DFT results

| Crystal | Symmetry | Theory | Remark | Result |
|---|---|---|---|---|
| Te2As2Se | R-3m | PET-MAD-S 1.6+D3(BJ) (machine-learned potential) | - | arithmetic mean of the Voigt and Reuss shear moduli 18.75 GPa; isotropic Young's modulus in the Voigt–Reuss–Hill (VRH) scheme 46.84 GPa; elastic modulus C11 75.12 GPa; elastic modulus C12 22.21 GPa; elastic modulus C13 16.64 GPa; elastic modulus C33 37.01 GPa |
| Ba₂La₂CoTe₂O₁₂ | R3̄ | HSE06 | - | arithmetic mean of the Voigt and Reuss shear moduli 50.65 GPa; isotropic Young's modulus in the Voigt–Reuss–Hill (VRH) scheme 130.7 GPa; elastic modulus C11 199.5 GPa; elastic modulus C12 88.95 GPa; elastic modulus C13 56.22 GPa; elastic modulus C33 149.7 GPa |
| LaBiO₂IBr | Imm2 | SevenNet-l3i5+D3(BJ) (machine-learned potential) | - | arithmetic mean of the Voigt and Reuss shear moduli 19.14 GPa; isotropic Young's modulus in the Voigt–Reuss–Hill (VRH) scheme 47.79 GPa; highest Γ-point phonon frequency of the simulation cell 494.1 1/cm; ΔH_mix relative to LaBiO₂I₂ (P4mm) and LaBiO₂Br₂ (P4mm) 13.37 meV atom⁻¹; Poisson's ratio νH in the Hill approximation 0.248 |
| Hg-Ag-Pd compound Hg₄AgPd₄ | I4/mmm | MACE-MPA-0 (machine-learned potential) | - | arithmetic mean of the Voigt and Reuss shear moduli 23.85 GPa; isotropic Young's modulus in the Voigt–Reuss–Hill (VRH) scheme 65.74 GPa; elastic modulus C11 116.4 GPa; elastic modulus C12 69.61 GPa; elastic modulus C13 79.59 GPa; elastic modulus C33 119.3 GPa |
| Ti-Ni-Zn compound TiNi₃Zn₂ | P4/mmm | MACE-MPA-0 (machine-learned potential) | - | arithmetic mean of the Voigt and Reuss shear moduli 41.40 GPa; isotropic Young's modulus in the Voigt–Reuss–Hill (VRH) scheme 113.2 GPa; elastic modulus C11 184.2 GPa; elastic modulus C12 102.9 GPa; elastic modulus C13 137.9 GPa; elastic modulus C33 155.8 GPa |
| MgCdHg₂Te₄ (magnesium cadmium mercury telluride) | R3m | PET-OMat-S+D3(BJ) (machine-learned potential) | - | arithmetic mean of the Voigt and Reuss shear moduli 11.92 GPa; isotropic Young's modulus in the Voigt–Reuss–Hill (VRH) scheme 32.43 GPa; elastic modulus C11 59.77 GPa; elastic modulus C12 31.34 GPa; elastic modulus C13 26.62 GPa; elastic modulus C33 60.85 GPa |
| Sn₂Ge₆Se₃Te₅ | Pm | PET-MAD-S 1.6 (machine-learned potential) | - | arithmetic mean of the Voigt and Reuss shear moduli 16.72 GPa; isotropic Young's modulus in the Voigt–Reuss–Hill (VRH) scheme 41.62 GPa; Poisson's ratio νH in the Hill approximation 0.245 |
| Ga₆Al₄P₈SbAs | Pm | PET-OMat-S (machine-learned potential) | - | arithmetic mean of the Voigt and Reuss shear moduli 43.40 GPa; isotropic Young's modulus in the Voigt–Reuss–Hill (VRH) scheme 108.1 GPa; highest Γ-point phonon frequency of the simulation cell 444.4 1/cm; ΔH_mix relative to Ga₃Al₂P₄As (R3m) and Ga₃Al₂P₄Sb (R3m) 1.492 meV atom⁻¹; Poisson's ratio νH in the Hill approximation 0.245; Vickers hardness (empirical model) 6.553 GPa |
| Sr-In-Sn compound Sr₃In₂Sn₂ | Immm | PET-MAD-S 1.6 (machine-learned potential) | - | arithmetic mean of the Voigt and Reuss shear moduli 22.27 GPa; isotropic Young's modulus in the Voigt–Reuss–Hill (VRH) scheme 55.07 GPa; Poisson's ratio νH in the Hill approximation 0.236; vL (polycrystal) 3.557 km/s; vt (polycrystal) 2.090 km/s; Debye temperature derived from elastic moduli 213.0 K |
| Sc-Co-Sn compound ScCo₂Sn | P4/mmm | MACE-MPA-0 (machine-learned potential) | - | arithmetic mean of the Voigt and Reuss shear moduli 55.17 GPa; isotropic Young's modulus in the Voigt–Reuss–Hill (VRH) scheme 143.1 GPa; elastic modulus C11 194.4 GPa; elastic modulus C12 75.45 GPa; elastic modulus C13 89.78 GPa; elastic modulus C33 161.3 GPa |
| Cs₂PbSbH | P2₁/m | PET-MAD-S 1.6 (machine-learned potential) | - | arithmetic mean of the Voigt and Reuss shear moduli 7.65 GPa; isotropic Young's modulus in the Voigt–Reuss–Hill (VRH) scheme 19.48 GPa; Poisson's ratio νH in the Hill approximation 0.273; vL (polycrystal) 2.228 km/s; vt (polycrystal) 1.244 km/s; Debye temperature derived from elastic moduli 120.5 K |
| Mg-Pt-Zn-Ga compound MgPt₂Zn₂Ga₂ | R3̄m | SevenNet-0 (machine-learned potential) | - | arithmetic mean of the Voigt and Reuss shear moduli 8.62 GPa; isotropic Young's modulus in the Voigt–Reuss–Hill (VRH) scheme 25.04 GPa; elastic modulus C11 145.1 GPa; elastic modulus C12 121.8 GPa; elastic modulus C13 58.07 GPa; elastic modulus C33 89.30 GPa |
| Sr-Mg-Au compound SrMgAu | Pnma | PET-OMat-S (machine-learned potential) | - | arithmetic mean of the Voigt and Reuss shear moduli 17.07 GPa; isotropic Young's modulus in the Voigt–Reuss–Hill (VRH) scheme 44.80 GPa; Poisson's ratio νH in the Hill approximation 0.312; vL (polycrystal) 3.130 km/s; vt (polycrystal) 1.636 km/s; Debye temperature derived from elastic moduli 182.1 K |
| Rh3Ga2Al2 | R-3m | PET-OMat-S (machine-learned potential) | - | arithmetic mean of the Voigt and Reuss shear moduli 50.70 GPa; isotropic Young's modulus in the Voigt–Reuss–Hill (VRH) scheme 136.4 GPa; elastic modulus C11 236.6 GPa; elastic modulus C12 104.4 GPa; elastic modulus C13 103.1 GPa; elastic modulus C33 231.4 GPa |
| Cs₂GeBr₅I | I4mm | PBEsol | - | arithmetic mean of the Voigt and Reuss shear moduli 5.97 GPa; isotropic Young's modulus in the Voigt–Reuss–Hill (VRH) scheme 15.17 GPa; elastic modulus C11 19.66 GPa; elastic modulus C12 5.20 GPa; elastic modulus C13 8.68 GPa; elastic modulus C33 14.84 GPa |
| Zr-Fe-Cu compound Zr₃FeCu | C2/m | PET-OMat-S (machine-learned potential) | doubtful | arithmetic mean of the Voigt and Reuss shear moduli 22.45 GPa; isotropic Young's modulus in the Voigt–Reuss–Hill (VRH) scheme 62.70 GPa; Poisson's ratio νH in the Hill approximation 0.397; vL (polycrystal) 4.333 km/s; vt (polycrystal) 1.794 km/s; Debye temperature derived from elastic moduli 227.6 K |